Computed values

Ga27As26N [F-43m] by HSE06 => volume per atom 22.4 A^3/atom
Ca2Ir2O7 [Fd-3m] by r2SCAN => volume per atom 12.0 A^3/atom
Hf2Ti3N4 [P-3m1] by r2SCAN+rVV10 => volume per atom 11.4 A^3/atom
BeGa2SiN4 [I-42m] by r2SCAN => volume per atom 9.8 A^3/atom
NdCoC2 [Cc] by r2SCAN => volume per atom 12.9 A^3/atom
Sr3GdAl8 [R3m] by r2SCAN+rVV10 => volume per atom 22.4 A^3/atom
Zr2Nb2Rh [I4/mmm] by r2SCAN => volume per atom 18.7 A^3/atom
In2GeSe4 [I222] by r2SCAN+rVV10 => volume per atom 29.0 A^3/atom
BaSr3Hf4O12 [P4/mmm] by HSE06 => volume per atom 14.1 A^3/atom
Sr3Au11 [Immm] by r2SCAN+rVV10 => volume per atom 21.9 A^3/atom
Ta3Mo2Os [P-3m1] by r2SCAN => volume per atom 16.4 A^3/atom
Sc12Ni6Sn [Im-3] by r2SCAN => volume per atom 19.3 A^3/atom
Bi24SnGeO40 [P23] by HSEsol => volume per atom 15.7 A^3/atom
Hg2TeBr3 [P21/c] by r2SCAN+D4 => volume per atom 31.5 A^3/atom
Ti3Mn2Rh [P4/mmm] by r2SCAN => volume per atom 13.7 A^3/atom
PbSbO2I [I4mm] by HSE06+D3 => volume per atom 20.3 A^3/atom